{"compound": "monoclinic zirconia", "system": "Nb_{Zr}-V_{O} pair, charge -2, spin 1/2, on the O site with 4 Zr at a mean 2.21 Å, about C1 symmetry, nucleus: Zr with 6 O at 2.08 to 2.26 Å, 3.2 Å from the atom with the most spin", "method": "PBEsol on HSE06 geometries", "remark": "hardly checked against measurements for such a metal; the isotropic part lacks core polarization", "b(⁹¹Zr) (axial hf coupling, A∥ = a + 2b) [MHz]": 0.56}